Simulation summary

formula  symmetry  method  result
BaSr2Cd2O5  C2/m  DFT (PBEsol)  electron band mass 0.30 m_0
triclinic Ca2BrCl7  P1, triclinic  optB88-vdW  hole effective mass mh* harmonically averaged over directions 2.349 m_0; mixing energy relative to CaCl4 and CaBr4 in the P-1 structure 10.93 meV atom⁻¹